Computed values

## beta-Si₃N₄, point defect Al_{Si}, defect charge -1, conc. 1E20 cm-3, w/o free-carrier scattering, directional avg.
PBEsol (partly with r2SCAN force constants) + T-matrix and Boltzmann transport results
remark: the same calculation in r2SCAN missed its lab check on dopants that give free carriers; the defect's scattering is probably a little low; this method makes the pure crystal's conductivity far too high
phonon thermal conductivity at 200 K: 211 W/mK
phonon thermal conductivity at 400 K: 93.2 W/mK
phonon thermal conductivity at 600 K: 59.0 W/mK

## PhSH adsorbed on amorphous Al2O3 with 7.2 OH per nm², adsorbed as the whole molecule, 0.90 per square nanometre
r2SCAN+rVV10 results
remark: one small patch, and a learned potential made the glass; the surface is metastable, as it has a lower form
q_ads (Bader, net): 0.05 e
adsorbate-induced shift of the vacuum level: -0.41 eV

## gas-phase dissociation AlH2(NEtMe2) → AlH(NEtMe2) + H
PBE0-D3(BJ)//ωB97X-D3(BJ) results
remark: not checked against measurements
bond dissociation energy (BDE) at 0 K: 2.52 eV

## gaseous BCl3(AsH3)
PBE0-D3(BJ) results
dipole moment: 5.15 D
HOMO energy, E_HOMO: -8.25 eV
calculated ΔE_HOMO-LUMO: 7.23 eV
E_ZPE: 84.6 kJ/mol
molar entropy under standard conditions of pressure, 298 K: 370 J/(mol K)
harmonic ν̃ of the most intense IR band: 799 cm⁻¹

## amorphous InGaZnO₄, O atom (of a hydroxyl; neighbours In at 2.15 Å (which has 6 O), In at 2.25 Å (6 O), In at 2.51 Å (6 O); H at 0.991 Å; 0.99 Å from the defect) at interstitial H (charge +1; as a hydroxyl; nearest metals In at 2.5 Å, In at 2.7 Å, Ga at 2.7 Å, Ga at 2.9 Å and In at 3.1 Å), broadening = 1 eV, energy calibrated to expt. ZnO peak
r2SCAN with a full core hole results
remark: such values missed their lab check; a learned potential made the glass
rising-edge energy at 0.25 Mb in the O K-edge absorption spectrum: 533.47 eV
absorption-weighted mean photon energy ⟨E⟩ at the O K edge from 528 to 548 eV: 538.96 eV
O K-edge XANES peak energy (peak 1 of 2): 535.1 eV
photon energy of O K-edge absorption peak 2 of 2: 539.2 eV

## vacancy-compensated Er-doped ZrO₂ in the antipolar Pbca structure, 12.5% Er on cation sites, 3.12% V_O on O sites, fully relaxed, single Zr₂₈Er₄O₆₂ SQS
LDA results
remark: not checked against measurements; a more distorted form of the stress-free polar phase is lower
ΔE vs. Pca2_1: -19.2 meV per formula unit

## single Rh adatom at a B-type step on Rh(111) with 50% Zn in the edge row, at every other site
transition-state theory on RPBE with PBEsol's prefactor results
remark: the same calculation in r2SCAN+rVV10 missed its lab check on barriers; the adatom is metastable, as it's lower once it enters or rearranges the surface; the added element's arrangement is assumed; the prefactor is assumed, and may be tenfold off
step-edge exchange rate per path for adatom descent at 25 °C: 3.2e+07 s⁻¹
step-edge exchange rate per path for adatom descent at 100 °C: 3e+08 s⁻¹
step-edge exchange rate per path for adatom descent at 250 °C: 3.9e+09 s⁻¹
step-edge exchange rate per path for adatom descent at 400 °C: 1.6e+10 s⁻¹

## a free-standing (110) film of 10 cation layers cut from rock salt (Fm-3m) MgO, 2×2 cell, with 1 × (O replaced by 2 F) on each face per 50 Å² cell
PBEsol on r2SCAN+rVV10 geometries results
remark: not checked against measurements
surface energy (mean of both faces, relative to the crystal and free HF and H2O at 0 K): 1.28 J m-2
energy relative to the bulk rock salt (Fm-3m) phase and free HF and H2O at 0 K: 198.2 meV per cation
oxygen-to-fluorine substitution energy of the bare film per O replaced by 2 F (reactant HF, byproduct H₂O, negative if favorable): -3.354 eV
absolute value of the vacuum-level discontinuity across the film: 0.00 eV